A neutral Te vacancy (next to 4 Bi, 1 In and 1 Sb) in a sheet of Bi2InSbTe6 (20-atom cell, from the pure elements) was studied in SCAN (remark: doubtful: it includes the strain energy of another functional's geometry), where its E_f equals 1.62 eV.